Within HSE06 on r2SCAN geometries, an In atom (bonded to 5 O; 3.81 Å from the defect) at an O vacancy holding two H (charge 0; as two H on metals; the missing O was bonded to 3 In and 1 Zn; nearest metals In at 2.1 Å, In at 2.2 Å, Zn at 2.3 Å, In at 3.1 Å and In at 3.2 Å) in amorphous In-Ga-Zn oxide (In:Ga:Zn = 10:1:1) (remark: such values missed their lab check, which had only other elements; a learned potential made the glass) is found to have a C_Q(¹¹⁵In) of -145 MHz.

An In atom (bonded to 5 O; 3.84 Å from the defect) at an O vacancy holding one H (charge -1; as H on metal; the missing O was bonded to 1 In, 2 Ga and 1 Zn; nearest metals Zn at 1.8 Å, Ga at 2.2 Å, Ga at 2.4 Å, In at 2.5 Å and Ga at 2.9 Å) in amorphous InGaZnO4 was studied in HSE06 on r2SCAN geometries (remark: such values missed their lab check, which had only other elements; a learned potential made the glass; it may ionize in a larger cell; metals trap two of the electrons, and in HSE06 such forms are almost never as stable as charge +1; includes a lasting rearrangement of the glass), where its C_Q(¹¹⁵In) equals 271 MHz.

An In atom (with a share of the trapped electrons; neighbours O at 2.10, 2.14 and 2.26 Å; nearest metal Zn at 2.76 Å; 4.51 Å from the defect) at an O vacancy holding one H (charge -1; as H on metal; the missing O was bonded to 2 Ga and 1 Zn; nearest metals Ga at 1.7 Å, Ga at 1.9 Å, Zn at 2.4 Å, Ga at 2.6 Å and Ga at 3.7 Å) in amorphous multicomponent oxide with In, Ga and Zn cations in a mole ratio of 2:1:1 was studied in r2SCAN (remark: such values missed their lab check, which had only other elements; a learned potential made the glass; the structure isn't a minimum in HSE06; metals trap two of the electrons, and in HSE06 such forms are almost never as stable as charge +1), where its C_Q(¹¹⁵In) equals -323 MHz and its electric-field-gradient (EFG) asymmetry η equals 0.57.

Within LAK on r2SCAN geometries, an In atom (bonded to 6 O; to 5 O without the defect; 3.76 Å from the defect) at an O vacancy (charge 0; the missing O was bonded to 2 In and 1 Zn; nearest metals In at 1.4 Å, In at 2.1 Å, Zn at 2.2 Å, In at 3.2 Å and Zn at 3.3 Å) in amorphous multicomponent oxide with In, Ga and Zn cations in a mole ratio of 5:1:3 (remark: such values missed their lab check, which had only other elements; a learned potential made the glass) is found to have a C_Q(¹¹⁵In) of 222 MHz.

Within HSE06 on r2SCAN geometries, an In atom (bonded to 6 O at 2.11 to 2.24 Å) in amorphous In-Ga-Zn oxide (In:Ga:Zn = 2:2:1) (defect-free, quenched sample 2) (remark: such values missed their lab check, which had only other elements; a learned potential made the glass) is found to have a C_Q(¹¹⁵In) of 143 MHz.

Within r2SCAN, an In atom (bonded to 6 O at 2.11 to 2.37 Å) in amorphous multicomponent oxide with In, Ga and Zn cations in a mole ratio of 3:1:1 (non-defective cell, melt-quench realization 3) (remark: such values missed their lab check, which had only other elements; a learned potential made the glass) is found to have a C_Q(¹¹⁵In) of 211 MHz and an electric-field-gradient (EFG) asymmetry η of 0.80.

An In atom (bonded to 6 O; 3.86 Å from the defect) at an O vacancy holding one H (charge +1; as H on metal; the missing O was bonded to 3 In and 1 Zn; nearest metals Zn at 1.8 Å, In at 2.1 Å, In at 2.5 Å, In at 2.6 Å and Zn at 3.6 Å) in amorphous In-Ga-Zn oxide (In:Ga:Zn = 3:1:2) was studied in r2SCAN (remark: such values missed their lab check, which had only other elements; a learned potential made the glass), where its C_Q(¹¹⁵In) equals -273 MHz and its electric-field-gradient (EFG) asymmetry η equals 0.54.

Within HSE06 on r2SCAN geometries, an In atom (bonded to 6 O; to 5 O without the defect; 3.67 Å from the defect) at interstitial H (charge -1; as H on metal; nearest metals In at 1.8 Å, In at 2.1 Å, In at 3.1 Å, In at 3.5 Å and In at 3.7 Å) in amorphous In-Ga-O with In:Ga = 3:1 (remark: such values missed their lab check, which had only other elements; a learned potential made the glass; usually not the lowest form at this charge) is found to have a C_Q(¹¹⁵In) of 130 MHz.

An In atom (bonded to 5 O; 3.85 Å from the defect) at an O vacancy (charge 0; the missing O was bonded to 2 In and 1 Ga; nearest metals Ga at 1.5 Å, In at 1.7 Å, In at 2.7 Å, Ga at 3.1 Å and Ga at 3.2 Å) in amorphous In-Ga-O with In:Ga = 1:1 was studied in HSE06 on r2SCAN geometries (remark: such values missed their lab check, which had only other elements; a learned potential made the glass), where its C_Q(¹¹⁵In) equals -199 MHz.

An In atom (bonded to 6 O at 2.10 to 2.38 Å) in amorphous In2O3 (non-defective cell, melt-quench realization 4) was studied in r2SCAN with semicore states (remark: such values missed their lab check, which had only other elements; a learned potential made the glass; the sign means little, as η is near 1), where its C_Q(¹¹⁵In) equals -151 MHz.

An In atom (bonded to 6 O; 3.98 Å from the defect) at interstitial H (charge +1; as a hydroxyl; nearest metals Ga at 2.3 Å, In at 2.5 Å, Ga at 2.7 Å, Ga at 2.8 Å and In at 3.1 Å) in amorphous In-Ga-O with In:Ga = 1:2 was studied in HSE06 on r2SCAN geometries (remark: such values missed their lab check, which had only other elements; a learned potential made the glass), where its C_Q(¹¹⁵In) equals -377 MHz.

Within HSE06 on r2SCAN geometries, an In atom (bonded to 6 O and 1 H; to 6 O without the defect; 2.16 Å from the defect) at interstitial H (charge -1; as H on metal; nearest metals In at 1.9 Å, In at 2.2 Å, In at 2.5 Å, In at 2.6 Å and Zn at 3.2 Å) in amorphous In-Ga-Zn oxide (In:Ga:Zn = 4:1:1) (remark: such values missed their lab check, which had only other elements; a learned potential made the glass; usually not the lowest form at this charge; includes a lasting rearrangement of the glass) is found to have a C_Q(¹¹⁵In) of -168 MHz.

Within r2SCAN with semicore states, an In atom (bonded to 6 O at 2.15 to 2.27 Å) in amorphous In-Zn-O with In:Zn = 5:1 (non-defective cell, melt-quench realization 2) (remark: such values missed their lab check, which had only other elements; a learned potential made the glass) is found to have a C_Q(¹¹⁵In) of 169 MHz.

Within LAK on r2SCAN geometries, an In atom (bonded to 5 O; to 6 O without the defect; 3.17 Å from the defect) at interstitial H (charge -1; as a hydroxyl; nearest metals Ga at 2.6 Å, In at 2.7 Å, In at 2.8 Å, In at 2.9 Å and Zn at 2.9 Å) in amorphous In-Ga-Zn oxide (In:Ga:Zn = 1:4:1) (remark: such values missed their lab check, which had only other elements; a learned potential made the glass; metals trap two of the electrons, and in HSE06 such forms are almost never as stable as charge +1; includes a lasting rearrangement of the glass) is found to have a C_Q(¹¹⁵In) of -143 MHz.

Within r2SCAN, an In atom (bonded to 5 O; 3.95 Å from the defect) at interstitial H (charge +1; as a hydroxyl; nearest metals Zn at 2.4 Å, Zn at 2.5 Å, Ga at 2.6 Å, Zn at 2.7 Å and In at 2.7 Å) in amorphous multicomponent oxide with In, Ga and Zn cations in a mole ratio of 1:3:2 (remark: such values missed their lab check, which had only other elements; a learned potential made the glass) is found to have a C_Q(¹¹⁵In) of -168 MHz and an electric-field-gradient (EFG) asymmetry η of 0.75.